Computed values

Crystal	Theory	Remark	Activation barrier from the adsorbed reactant [eV]	Energy of the transition state relative to the gas-phase reactant [eV]
splitting of CH2NH* into CH2* + NH* on the mixed cobalt/silicon-terminated CoSi2(110) surface	rev-vdW-DF2	this method missed its lab check	0.87	-1.07